Calculated properties

According to r2SCAN, TlCr4VS8 (Cm) has an enthalpy of formation of -1.04 eV atom⁻¹.

At the r2SCAN level, LiSi2N3 (Cc) shows an enthalpy of formation of -1.23 eV atom⁻¹.